| compound | symmetry | theory | result |
|---|---|---|---|
| Hg<sub>2</sub>TeO<sub>4</sub> | No. 15 | HSE | calculated min. direct gap 2.73 eV; calculated band gap with SOC 2.65 eV; calculated smallest direct gap including spin–orbit coupling (SOC) 2.76 eV |
| RbNa(NH<sub>2</sub>)<sub>2</sub> | No. 62 | HSE | calculated min. direct gap 3.55 eV; calculated band gap with SOC 3.55 eV |
| rubidium lithium lead fluoride RbLiPbF<sub>6</sub> | No. 163 | r²SCAN | calculated min. direct gap 4.46 eV; calculated band gap with SOC 4.45 eV |
| sodium lead neptunium bromide NaPb<sub>2</sub>NpBr<sub>8</sub> | No. 10 | r²SCAN+rVV10 | calculated min. direct gap 1.90 eV |